[an optimally tuned hybrid (PBE-based)] LiSe4SiY (space group P21, No. 4): tuned short-range Hartree–Fock exchange fraction = 35.6 %, second central moment of the Wannier function used in the tuning procedure = 2.33 Å²
[an optimally tuned hybrid (PBE-based)] lutetium oxychloride (space group R-3m, No. 166): tuned short-range Hartree–Fock exchange fraction = 43.6 %, second central moment of the Wannier function used in the tuning procedure = 1.45 Å²